First-principles data

[harmonic transition-state theory on rev-vdW-DF2] the reaction cyclo[C(CH2O)CHCHCHCH]* → cyclo[C(CHO)CHCHCHCH]* + H* on Pt(111) (remark: this method missed its lab check on barriers): log10(kf/s⁻¹) at 200 °C = 11.0, log10(kf/s⁻¹) at 300 °C = 11.4, log10(kf/s⁻¹) at 400 °C = 11.7, common logarithm of the rate constant of the back reaction in s⁻¹ per site, at 300 °C and unit coverages = 5.5
[harmonic transition-state theory on optB88-vdW//rev-vdW-DF2] the reaction CH2C(C)C(C)CH2* → CH2C(C)CC* + CH2* on Al/Ru-terminated RuAl(110) (remark: the same calculation in rev-vdW-DF2 missed its lab check on barriers): log10(kf/s⁻¹) at 200 °C = -0.7, log10(kf/s⁻¹) at 300 °C = 1.8, log10(kf/s⁻¹) at 400 °C = 3.5, common logarithm of the rate constant of the back reaction in s⁻¹ per site, at 300 °C and unit coverages = 4.7
[harmonic transition-state theory on r²SCAN+rVV10//rev-vdW-DF2] CH3OH* dissociation into CH3* and OH* on O-precovered Mo(110) (8.0 O/nm²), 1.12 nm² cell (remark: the same calculation in rev-vdW-DF2 missed its lab check on clean surfaces' barriers): log10(kf/s⁻¹) at 200 °C = 3.1, log10(kf/s⁻¹) at 300 °C = 5.0, log10(kf/s⁻¹) at 400 °C = 6.4, common logarithm of the rate constant of the back reaction in s⁻¹ per site, at 300 °C and unit coverages = -8.2
[harmonic transition-state theory on optB88-vdW//rev-vdW-DF2] the reaction Rh(CH2CHCH2)(CO)2* → Rh(CH2CHCH)(CO)2* + H* on Si-terminated MnP-type RhSi(011) (axes b < a < c) precovered with 20.2 Rh per nm², 1.58 nm² cell (remark: the same calculation in rev-vdW-DF2 missed its lab check on clean surfaces' barriers; an adsorbed state may be short-lived; it may split as it lands; the barrier may be too high, as the path starts above the reactants' lowest state; may be too fast, as any rise to the separated fragments isn't counted): log10(kf/s⁻¹) at 200 °C = 5.0, log10(kf/s⁻¹) at 300 °C = 6.6, log10(kf/s⁻¹) at 400 °C = 7.7
[harmonic transition-state theory on RPBE//rev-vdW-DF2] reaction Ni(cyclo[CCHCHCHCH])(Cp)* → Ni(Cp)* + cyclo[CCHCHCHCH]* on Ni-terminated δ-Ni2Si(100) (axes b < a < c) (remark: an adsorbate's ring lies on the surface, and has nearly left its metal): log10(kf/s⁻¹) at 200 °C = 7.5, log10(kf/s⁻¹) at 300 °C = 8.4, log10(kf/s⁻¹) at 400 °C = 9.1
[harmonic transition-state theory on RPBE//rev-vdW-DF2] splitting of Hf(HBr)(NH)Br3* into Hf(NH)Br3* + HBr* on the mixed hafnium/nitrogen-terminated HfN(100) surface (remark: freeing the products takes more than this barrier; only an estimate, as no saddle converged; a reactant or product has no intact minimum): log10(kf/s⁻¹) at 200 °C = 11.7, log10(kf/s⁻¹) at 300 °C = 11.8, log10(kf/s⁻¹) at 400 °C = 11.9
[harmonic transition-state theory on optB88-vdW//rev-vdW-DF2] the reaction SiCl2* → SiCl* + Cl* on Si-terminated Mo5Si3(110) (remark: the same calculation in rev-vdW-DF2 missed its lab check on barriers): log10(kf/s⁻¹) at 200 °C = 4.1, log10(kf/s⁻¹) at 300 °C = 5.6, log10(kf/s⁻¹) at 400 °C = 6.6, common logarithm of the rate constant of the back reaction in s⁻¹ per site, at 300 °C and unit coverages = 3.2, log10 of the reactive sticking probability at 300 °C = 0.0
[harmonic transition-state theory on optB88-vdW//rev-vdW-DF2] reaction Ni(CH2CHCH2)(Cp)* → Ni(CH2CHCH)(Cp)* + H* on Al/Ni-terminated NiAl(110) precovered with 3.0 (Cp) per nm², 1.64 nm² cell (remark: the same calculation in rev-vdW-DF2 missed its lab check on clean surfaces' barriers; the barrier may be too high, as the path starts above the reactants' lowest state; may be too fast, as any rise to the separated fragments isn't counted): log10(kf/s⁻¹) at 200 °C = -3.7, log10(kf/s⁻¹) at 300 °C = -0.9, log10(kf/s⁻¹) at 400 °C = 1.0, common logarithm of the reaction probability per surface collision from the gas phase at 300 °C, layer blocking not included = -12.3
[harmonic transition-state theory on rev-vdW-DF2] the reaction Al(N(CH3)2)3* → Al(N(CH3)2)2* + N(CH3)2* on Al/Sc-terminated Al3Sc(111) precovered with 2.5 (Cp) per nm², 2.03 nm² cell (remark: this method missed its lab check on clean surfaces' barriers; the surface itself rearranges; may be too fast, as any rise to the separated fragments isn't counted): log10(kf/s⁻¹) at 200 °C = 5.8, log10(kf/s⁻¹) at 300 °C = 7.1, log10(kf/s⁻¹) at 400 °C = 8.1, common logarithm of the reaction probability per surface collision from the gas phase at 300 °C, layer blocking not included = -5.2
[harmonic transition-state theory on r²SCAN+rVV10//rev-vdW-DF2] surface reaction SiH2I2* → SiH2I* + I* over NiSi(111) (Ni/Si termination) at an acac coverage of 1.9 per nm², 1.54 nm² cell, acac: acetylacetonate (remark: the same calculation in rev-vdW-DF2 missed its lab check on clean surfaces' barriers; no saddle was found on the path): log10(kf/s⁻¹) at 200 °C = 12.4, log10(kf/s⁻¹) at 300 °C = 12.6, log10(kf/s⁻¹) at 400 °C = 12.8, common logarithm of the rate constant of the back reaction in s⁻¹ per site, at 300 °C and unit coverages = -1.1
[harmonic transition-state theory on rev-vdW-DF2] surface reaction CCHCHCC_ads → CCHCHC_ads + C_ads over Ir(100) (remark: this method missed its lab check on barriers): log10(kf/s⁻¹) at 200 °C = -0.4, log10(kf/s⁻¹) at 300 °C = 2.0, log10(kf/s⁻¹) at 400 °C = 3.8, common logarithm of the rate constant of the back reaction in s⁻¹ per site, at 300 °C and unit coverages = -2.7
[harmonic transition-state theory on r²SCAN+rVV10//rev-vdW-DF2] SiH3CH3(a) → CH3(a) + SiH3(a) on Si-terminated TaSi2(10-12) with 3.9 adsorbed N(CH3)2 per nm², 1.53 nm² cell (remark: the same calculation in rev-vdW-DF2 missed its lab check on clean surfaces' barriers; an adsorbed state may be short-lived; the layer rearranges into a higher form than its reference, and a lower one may exist; only an estimate, as no saddle converged): log10(kf/s⁻¹) at 200 °C = -12.8, log10(kf/s⁻¹) at 300 °C = -8.8, log10(kf/s⁻¹) at 400 °C = -5.9
[harmonic transition-state theory on rev-vdW-DF2] reaction Rh(C2H4)2(acac)* → Rh(CH3C(O)CHC(CH2)O)(C2H4)2* + H* on Rh(211) precovered with 5.6 Al per nm², 1.78 nm² cell, acac: acetylacetonate (remark: this method missed its lab check on clean surfaces' barriers; it may split as it lands; may be too fast, as any rise to the separated fragments isn't counted): log10(kf/s⁻¹) at 200 °C = 9.4, log10(kf/s⁻¹) at 300 °C = 9.7, log10(kf/s⁻¹) at 400 °C = 10.0
[harmonic transition-state theory on optB88-vdW//rev-vdW-DF2] reaction SiN(CH2CH(CH3)(O))(CH3)2* → dmap* + Si* on Ni(111), dmap: 1-dimethylamino-2-propoxide (remark: the same calculation in rev-vdW-DF2 missed its lab check on barriers): log10(kf/s⁻¹) at 200 °C = 11.2, log10(kf/s⁻¹) at 300 °C = 11.6, log10(kf/s⁻¹) at 400 °C = 11.9, common logarithm of the rate constant of the back reaction in s⁻¹ per site, at 300 °C and unit coverages = 8.1
[harmonic transition-state theory on r²SCAN+rVV10//rev-vdW-DF2] elementary step SiBr3N(CH3)2* → N(CH3)2* + SiBr3* over Mo/Si-terminated MoSi2(110) (tetragonal phase) (remark: the same calculation in rev-vdW-DF2 missed its lab check on barriers; an adsorbate has partly split; only an estimate, as no saddle converged): log10(kf/s⁻¹) at 200 °C = 1.1, log10(kf/s⁻¹) at 300 °C = 3.2, log10(kf/s⁻¹) at 400 °C = 4.7
[harmonic transition-state theory on RPBE//rev-vdW-DF2] N(CH3)2 transfer from adsorbed Al(N(CH3)2)2F to the Al-terminated Ni2Al3(10-11) surface to leave adsorbed Al(N(CH3)2)F: log10(kf/s⁻¹) at 200 °C = 4.8, log10(kf/s⁻¹) at 300 °C = 6.4, log10(kf/s⁻¹) at 400 °C = 7.4, common logarithm of the rate constant of the back reaction in s⁻¹ per site, at 300 °C and unit coverages = 5.8, log10 of the reactive sticking probability at 300 °C = 0.0
[harmonic transition-state theory on RPBE//rev-vdW-DF2] cleavage of AlHCl2* into AlHCl* + Cl* on a D0₂₃ ZrAl3(110) slab terminated by Al: log10(kf/s⁻¹) at 200 °C = 10.2, log10(kf/s⁻¹) at 300 °C = 10.6, log10(kf/s⁻¹) at 400 °C = 11.0, common logarithm of the rate constant of the back reaction in s⁻¹ per site, at 300 °C and unit coverages = 10.7, log10 of the reactive sticking probability at 300 °C = 0.0
[harmonic transition-state theory on RPBE//rev-vdW-DF2] the reaction Cu(iPr-amd)* → Cu(CH3CH(CH3)NC(CH2)NCH(CH3)CH3)* + H* on Al/Cu-terminated η2-CuAl(001) (axes b < c < a), iPr-amd: N,N'-diisopropylacetamidinate: log10(kf/s⁻¹) at 200 °C = -2.2, log10(kf/s⁻¹) at 300 °C = 0.4, log10(kf/s⁻¹) at 400 °C = 2.3, common logarithm of the rate constant of the back reaction in s⁻¹ per site, at 300 °C and unit coverages = 3.3, log10 of the reactive sticking probability at 300 °C = 0.0
[harmonic transition-state theory on optB88-vdW//rev-vdW-DF2] reaction Co(acac)2* → Co(CH3C(O)CHC(CH2)O)(acac)* + H* on Co/Si-terminated CoSi(100) precovered with 14.1 Si per nm², 1.56 nm² cell, acac: acetylacetonate (remark: the same calculation in rev-vdW-DF2 missed its lab check on clean surfaces' barriers; the surface itself rearranges; an adsorbed state may be short-lived; may be too fast, as any rise to the separated fragments isn't counted): log10(kf/s⁻¹) at 200 °C = 1.2, log10(kf/s⁻¹) at 300 °C = 3.1, log10(kf/s⁻¹) at 400 °C = 4.5
[harmonic transition-state theory on rev-vdW-DF2] the reaction SiHCl3* → SiHCl2* + Cl* on Si-terminated CoSi2(111) precovered with 3.4 (EtCp) per nm², 1.49 nm² cell (remark: this method missed its lab check on clean surfaces' barriers; the layer has a lower arrangement that the search missed; the barrier may be too high, as the path starts above the reactants' lowest state; the barrier may be too low, as DFT didn't follow the whole path): log10(kf/s⁻¹) at 200 °C = -6.7, log10(kf/s⁻¹) at 300 °C = -3.3, log10(kf/s⁻¹) at 400 °C = -0.8, common logarithm of the reaction probability per surface collision from the gas phase at 300 °C, layer blocking not included = -16.0
[harmonic transition-state theory on r²SCAN+rVV10//rev-vdW-DF2] the reaction NH3* → NH2* + H* on Ru(0001) precovered with 1.9 Me-amd per nm², 1.59 nm² cell, Me-amd: N,N'-dimethylacetamidinate (remark: the same calculation in rev-vdW-DF2 missed its lab check on clean surfaces' barriers): log10(kf/s⁻¹) at 200 °C = -0.1, log10(kf/s⁻¹) at 300 °C = 2.0, log10(kf/s⁻¹) at 400 °C = 3.5, common logarithm of the rate constant of the back reaction in s⁻¹ per site, at 300 °C and unit coverages = 1.0
[harmonic transition-state theory on RPBE//rev-vdW-DF2] the reaction SiHI2* → SiI2* + H* on Si-terminated Mo3Si(110) precovered with 14.8 N per nm², 1.35 nm² cell (remark: the surface itself rearranges; the layer rearranges into a lower form than its reference; the layer has a lower arrangement that the search missed; counts from the reactant's rearranged layer; the top may be too high, as its layer is in a higher form than the reactant's; may include a further rebuilding of the surface): log10(kf/s⁻¹) at 200 °C = 2.0, log10(kf/s⁻¹) at 300 °C = 4.0, log10(kf/s⁻¹) at 400 °C = 5.4
[harmonic transition-state theory on rev-vdW-DF2] Ni(CH2CHCH2)2(a) → Ni(CH2CHCH2)(a) + CH2CHCH2(a) on Si-terminated NiSi2(111) with 5.2 adsorbed CH3 per nm², 1.15 nm² cell (remark: this method missed its lab check on clean surfaces' barriers; the barrier may be too high, as the path starts above the reactants' lowest state; the saddle has no imaginary mode on a rigid slab; may be too fast, as any rise to the separated fragments isn't counted): log10(kf/s⁻¹) at 200 °C = 8.8, log10(kf/s⁻¹) at 300 °C = 9.6, log10(kf/s⁻¹) at 400 °C = 10.1, common logarithm of the reaction probability per surface collision from the gas phase at 300 °C, layer blocking not included = 0.0
[harmonic transition-state theory on optB88-vdW//rev-vdW-DF2] reaction CH4* → CH3* + H* on Si-terminated IrSi(011) (axes b < a < c) precovered with 8.9 CH3 per nm², 1.57 nm² cell (remark: the same calculation in rev-vdW-DF2 missed its lab check on clean surfaces' barriers; the layer rearranges into a lower form than its reference; the layer has a lower arrangement that the search missed; counts from the reactant's rearranged layer; the top may be too high, as its layer is in a higher form than the reactant's): log10(kf/s⁻¹) at 200 °C = -11.3, log10(kf/s⁻¹) at 300 °C = -7.7, log10(kf/s⁻¹) at 400 °C = -5.2
[harmonic transition-state theory on r²SCAN+rVV10//rev-vdW-DF2] elementary step Nb(CH3)3Cl2* → Nb(CH3)2Cl2* + CH3* over the Si termination of NbSi2(10-12) in the presence of preadsorbed chlorine (7.8 atoms/nm²), 1.53 nm² cell (remark: the same calculation in rev-vdW-DF2 missed its lab check on clean surfaces' barriers; the surface itself rearranges; an adsorbed state may be short-lived; the layer has a lower arrangement that the search missed; DFT didn't follow the whole path; may be too fast, as any rise to the separated fragments isn't counted): log10(kf/s⁻¹) at 200 °C = 5.6, log10(kf/s⁻¹) at 300 °C = 6.7, log10(kf/s⁻¹) at 400 °C = 7.5
[harmonic transition-state theory on rev-vdW-DF2] reaction Al(C2H5)2(EtCp)* → Al(C2H5)(EtCp)* + C2H5* on Al/Ir-terminated IrAl(110) (remark: this method missed its lab check on barriers; an adsorbate's ring lies on the surface, and has nearly left its metal): log10(kf/s⁻¹) at 200 °C = 8.4, log10(kf/s⁻¹) at 300 °C = 9.3, log10(kf/s⁻¹) at 400 °C = 10.0, common logarithm of the rate constant of the back reaction in s⁻¹ per site, at 300 °C and unit coverages = 6.3
[harmonic transition-state theory on rev-vdW-DF2] TiCl4* dissociation to TiCl3* + Cl* over H-precovered (17.6 nm⁻²), Si-terminated C54-TiSi2(111), 1.36 nm² cell (remark: this method missed its lab check on clean surfaces' barriers; the surface itself rearranges; the layer has a lower arrangement that the search missed; the barrier may be too high, as the path starts above the reactants' lowest state; the search may have missed a lower arrangement of the layer; may include a further rebuilding of the surface; may be too fast, as any rise to the separated fragments isn't counted): log10(kf/s⁻¹) at 200 °C = 4.1, log10(kf/s⁻¹) at 300 °C = 5.5, log10(kf/s⁻¹) at 400 °C = 6.5
[harmonic transition-state theory on optB88-vdW//rev-vdW-DF2] dissociation of adsorbed Si(CH3)3 into adsorbed Si(CH3)2 and CH3 on the (101) surface of θ-CuAl2, Al/Cu-terminated (remark: the same calculation in rev-vdW-DF2 missed its lab check on barriers): log10(kf/s⁻¹) at 200 °C = 4.9, log10(kf/s⁻¹) at 300 °C = 6.3, log10(kf/s⁻¹) at 400 °C = 7.3, common logarithm of the rate constant of the back reaction in s⁻¹ per site, at 300 °C and unit coverages = 7.5
[harmonic transition-state theory on r²SCAN+rVV10//rev-vdW-DF2] reaction TiI4* → TiI3* + I* on Al-terminated γ-TiAl(110) precovered with 8.8 CH3 per nm², 1.37 nm² cell (remark: the same calculation in rev-vdW-DF2 missed its lab check on clean surfaces' barriers; the surface itself rearranges; the energy of spin polarization is rev-vdW-DF2's; the layer rearranges into a lower form than its reference; the layer has a lower arrangement that the search missed; counts from the reactant's rearranged layer; the search may have missed a lower arrangement of the layer; may include a further rebuilding of the surface; the layer is metastable; the slab's lower magnetic state isn't used; may be too fast, as any rise to the separated fragments isn't counted; DFT didn't follow the whole path): log10(kf/s⁻¹) at 200 °C = 7.2, log10(kf/s⁻¹) at 300 °C = 8.1, log10(kf/s⁻¹) at 400 °C = 8.7
[harmonic transition-state theory on RPBE//rev-vdW-DF2] SiF2I(ads) → SiFI(ads) + F(ads) on HfSi(210) (Si termination, b < c < a setting): log10(kf/s⁻¹) at 200 °C = 9.9, log10(kf/s⁻¹) at 300 °C = 10.5, log10(kf/s⁻¹) at 400 °C = 10.9, common logarithm of the rate constant of the back reaction in s⁻¹ per site, at 300 °C and unit coverages = 8.9
[harmonic transition-state theory on rev-vdW-DF2] Si3H8* → SiH3SiHSiH3* + H* on Si-terminated PtSi(011) (b < a < c) with 15.8 Si nm⁻² preadsorbed, 1.58 nm² cell (remark: this method missed its lab check on clean surfaces' barriers; the surface itself rearranges; the search may have missed a lower arrangement of the layer): log10(kf/s⁻¹) at 200 °C = 6.2, log10(kf/s⁻¹) at 300 °C = 7.2, log10(kf/s⁻¹) at 400 °C = 7.9, log10 of the reactive sticking probability at 300 °C = -4.6